With MACE-MPA-0 (machine-learned potential), we obtain for FePd3Au [Cmcm] a lowest optical phonon at the zone centre (negative if imaginary) of 74.40 cm⁻¹.
With GGA-PBEsol, we obtain for TaWN2 [P-6m2] (biaxially strained by -1.2% in the (0001) plane) a lowest optical phonon at the zone centre (negative if imaginary) of 134.0 cm⁻¹.